Computed values

We ran PBEsol + dilute-defect thermodynamics on Ru2Al3 (I4/mmm, #139) (Ru-rich by 0.2 at.%) (remark: the same calculation in r2SCAN missed its lab check on diffusion in compounds; a lower path may exist; uses lower magnetic states in which it wasn't relaxed) and found that its effective activation energy of Al vacancy diffusion along the c axis at 300 °C (formation + migration) is 3.50 eV, its effective activation energy of Ru vacancy diffusion along the c axis at 300 °C (formation + migration) is 9.66 eV, its Ea = E_f + Em for diffusion along [001] mediated by Ru antisite-vacancy pairs at 300 °C, effective value is 3.49 eV, its Q2V,eff (∥ c, 300 °C), E_f,2V + Em,2V is 6.30 eV, its effective activation energy of Al interstitial diffusion along the c axis at 300 °C (formation + migration) is 7.72 eV and its effective activation energy of Ru interstitial diffusion along the c axis at 300 °C (formation + migration) is 5.36 eV. We ran r²SCAN + dilute-defect thermodynamics on AuAl (P21/m, #11) (Al-rich by 0.2 at.%, β = 92°) (remark: this method missed its lab check on diffusion in compounds) and found that its Ea,eff(V_Al, ∥b, 300 °C), formation + migration is 1.90 eV and its Q_eff for Au interstitial-mediated diffusion, ∥ b, 300 °C (E_f + Em) is 2.71 eV. We ran r²SCAN + dilute-defect thermodynamics on Pt2Al3 (P-3m1) (0.2 at.% excess Al) (remark: this method missed its lab check on diffusion in compounds) and found that its effective activation energy for Al-vacancy-mediated diffusion in the basal plane at 300 °C (formation + migration) is 3.70 eV, its effective activation energy for Pt-vacancy-mediated diffusion in the basal plane at 300 °C (formation + migration) is 3.17 eV, its Ea = E_f + Em for diffusion in the ab plane mediated by Pt antisite-vacancy pairs at 300 °C, effective value is 8.01 eV, its Ea,eff(Al_i, basal, 300 °C), formation + migration is 1.94 eV and its Ea,eff(Pt_i, basal, 300 °C), formation + migration is 4.90 eV. When ZrAl (Cmcm, #63) (Al-rich by 0.2 at.%) is calculated with RPBE + dilute-defect thermodynamics (remark: the same calculation in r2SCAN missed its lab check on diffusion in compounds; a lower path may exist), the Ea,eff(V_Al, ∥b, 300 °C), formation + migration is 7.08 eV, the total effective activation energy Qb for diffusion parallel to the b axis by the Al antisite/vacancy defect pair at 300 °C, sum of formation and migration terms is 3.67 eV, the total effective activation energy Qb for diffusion parallel to the b axis by the Zr antisite/vacancy defect pair at 300 °C, sum of formation and migration terms is 6.80 eV and the effective activation energy for divacancy-mediated diffusion along the b axis at 300 °C (formation + migration) is 6.02 eV. We ran RPBE + dilute-defect thermodynamics on Os2Al3 (I4/mmm, #139) (Os-rich by 0.2 at.%) (remark: the same calculation in r2SCAN missed its lab check on diffusion in compounds; uses lower magnetic states in which it wasn't relaxed) and found that its effective activation energy for Al-vacancy-mediated diffusion in the basal plane at 300 °C (formation + migration) is 2.53 eV, its Ea = E_f + Em for diffusion in the ab plane mediated by Al antisite-vacancy pairs at 300 °C, effective value is 6.71 eV, its Ea = E_f + Em for diffusion in the ab plane mediated by Os antisite-vacancy pairs at 300 °C, effective value is 2.45 eV and its Ea,eff(Al_i, basal, 300 °C), formation + migration is 5.33 eV. We ran RPBE + dilute-defect thermodynamics on Pd2Al3 (P-3m1, #164) (Al-rich by 0.2 at.%) (remark: the same calculation in r2SCAN missed its lab check on diffusion in compounds) and found that its effective activation energy of Al vacancy diffusion along the c axis at 300 °C (formation + migration) is 2.92 eV and its effective activation energy of Al interstitial diffusion along the c axis at 300 °C (formation + migration) is 0.75 eV. When niobium trialuminide (I4/mmm, #139) (D0_22 structure, 0.2 at.% excess Nb) is calculated with RPBE + dilute-defect thermodynamics (remark: the same calculation in r2SCAN missed its lab check on diffusion in compounds), the effective activation energy of Al vacancy diffusion along the c axis at 300 °C (formation + migration) is 2.52 eV, the Ea = E_f + Em for diffusion along [001] mediated by Al antisite-vacancy pairs at 300 °C, effective value is 12.22 eV, the Ea = E_f + Em for diffusion along [001] mediated by Nb antisite-vacancy pairs at 300 °C, effective value is 2.55 eV and the effective activation energy of Al interstitial diffusion along the c axis at 300 °C (formation + migration) is 5.58 eV. We ran RPBE + dilute-defect thermodynamics on Al2La (Fd-3m, #227) (Al-rich by 0.2 at.%) (remark: the same calculation in r2SCAN missed its lab check on diffusion in compounds) and found that its Q_eff (E_f + Em) for diffusion via Al vacancies at 300 °C is 2.61 eV, its Q_eff (E_f + Em) for diffusion via La vacancies at 300 °C is 0.77 eV, its total effective activation energy Q for diffusion by the Al antisite/vacancy defect pair at 300 °C, sum of formation and migration terms is 1.56 eV, its total effective activation energy Q for diffusion by the La antisite/vacancy defect pair at 300 °C, sum of formation and migration terms is 5.92 eV, its Q_eff for diffusion via divacancies at 300 °C, E_f + Em is 2.58 eV and its Ea = E_f + Em for diffusion by the Al interstitial mechanism at 300 °C, effective value is 2.44 eV.